Computed values

Task: estimate the r2SCAN+rVV10 result for a surface O atom (bonded to Si, and to Hf of the adsorbate; 0.3 Å below the adsorbate-free surface's top heavy atom) beside the adsorbed product of the step Hf-O-H* + SiH3(NiPr2) → Hf-O-SiH3* + HNiPr2 (earlier: HfCl4 binds at O-H and loses Cl as HCl, then H2O replaces the grafted group's Cl with OH, releasing HCl (three times)) on low-cristobalite SiO2 (101) facet terminated by single silanols at 4.9/nm² (surface concentration Γ = 0.61 nm⁻²) (remark: the product may have lower forms).
Answer: oxygen–silicon bond length 1.61 Å and oxygen–hafnium bond distance to the adsorbate 1.94 Å

Q: What does RPBE on rescaled r2SCAN geometries give for a free-standing (100) nanofilm (thickness 0.77 nm) of Ir [Fm-3m] (4 atomic planes, ordered array of 6.7 Cl adatoms per nm² on the upper surface, at 300 K, current flow in the [011] direction) (remark: not checked against measurements)?
A: The Sharvin conductance per width GSh/W at a Fermi-level offset of -0.2 eV is 15.2 G₀/nm, the Sharvin conductance per width GSh/W at a Fermi-level offset of -0.1 eV is 14.1 G₀/nm, the Sharvin conductance per width GSh/W at a Fermi-level offset of +0.1 eV is 12.6 G₀/nm and the Sharvin conductance per width GSh/W at a Fermi-level offset of +0.2 eV is 10.5 G₀/nm.

Q: What does ωB97X-D3(BJ) give for gaseous ZrCl4(AsH3) (name: (arsine)tetrachlorozirconium)?
A: The zero point energy (ZPE) is 0.819 eV.

Task: estimate the PBE0-D3(BJ)/SMD//B3LYP-D4 result for the Si-O bond-breaking reaction between H2O and Si(OH)3-OH in liquid water (extra explicit H2O: 3, medium: pure water, mechanism: associative) (remark: this method missed its lab check).
Answer: G_rel of the reactant complex (RC) at 25 °C, with the infinitely separated reactants set to zero 5.6 kJ mol⁻¹, ΔG for forming the first intermediate, an adduct, from the separate reactants at 25 °C 60.0 kJ mol⁻¹, Gibbs free energy change from the separated reactants to the second intermediate, an adduct, at 25 °C 88.0 kJ mol⁻¹, Gibbs energy of the third reaction intermediate (adduct) minus the summed Gibbs energies of the individual reactants at 25 °C 61.1 kJ mol⁻¹, fourth transition-state free energy with respect to infinitely separated reactants (silicon–oxygen bond cleavage, 25 °C) 61.4 kJ mol⁻¹ and relative free energy of the product complex (PC) at 25 °C, with the sum of the isolated reactants set to zero 5.9 kJ mol⁻¹

Task: estimate the r2SCAN+rVV10 result for AlN (wurtzite), Zn content 25% and Si content 25% of cation sites (fully relaxed, single Al24Zn12Si12N48 SQS) (remark: this method missed its lab check).
Answer: high-frequency relative permittivity ε∞ perpendicular to c 4.61 and electronic dielectric constant along [0001] 4.78

Task: estimate the hybrid DFT (HSE06) result for a F interstitial defect in diamond-cubic Ge (lowest-energy structure taken separately for each charge).
Answer: isotropic elastic dipole in charge state -1 with the Fermi level at the VBM (positive for lattice expansion) 2.8 eV

Task: estimate the a collision-limit estimate on ωB97M(2)//PBE0-D3(BJ) result for the gas-phase reaction InMe3(OH2) → InMe3 + H2O (remark: not checked against measurements).
Answer: log₁₀ of the upper-bound high-pressure-limit rate coefficient in s⁻¹ at 200 °C 12.1 and log₁₀ of the upper-bound high-pressure-limit rate coefficient in s⁻¹ at 300 °C 12.8

Task: estimate the DD-r2SCAN result for a H interstitial defect paired with F substituting for O in monoclinic HfO2 (O site with 3 Hf ligands, mean bond length 2.08 Å, net spin moment 0 μB when the charge is +2 and 1 μB when it is +1) (remark: one charge is never the lowest (negative U); the pair isn't bound at some charges; the host also self-traps holes; such values missed their lab check).
Answer: PL FWHM (0 K, hole capture, initial charge +1) 0.55 eV